DFT results

## Ba<sub>3</sub>Ni<sub>2</sub>C<sub>6</sub> [R-3m, #166]
r²SCAN+rVV10 results
formation enthalpy: 0.03 eV/atom